DFT results

compound; space group; system; functional; mean density of states in a window of roughly ±0.2 eV centred on E_F [states/eV per atom]
SnZnCa; F-43m; (110) surface plane, slab thickness = 11.7 Å; optB88-vdW; 0.181